First-principles data

Q: What does r2SCAN on HSE06 geometries give for the F–B complex (F_i–B_Ga) in wurtzite gallium(III) nitride in P63mc (charge 0, spin 1/2, about Cs symmetry, nucleus: Ga with 4 N at 1.90 to 1.96 Å, 4.41 Å from the atom with the most spin, mean of 2 alike)?
A: The quadrupole coupling eQVzz/h of ⁶⁹Ga is 6.98 MHz and the net spin on the atom (in its Voronoi cell) is 0.006 electrons.

Task: estimate the DD-PBE0 on HSE06 geometries result for Mg on Ga's site next to Zn on Ga's site in beta-Ga2O3 in C2/m (charge 0, spin 1, on the Ga site with 4 O at a mean 1.84 Å and the Ga site with 6 O at a mean 2.00 Å, about C1 symmetry, nucleus: Ga with 4 O at 1.81 to 1.89 Å, 1.89 Å from the atom with the most spin) (remark: the ground state is unsure).
Answer: quadrupole coupling eQVzz/h of ⁶⁹Ga 27.8 MHz and net spin on the atom (in its Voronoi cell) -0.006 electrons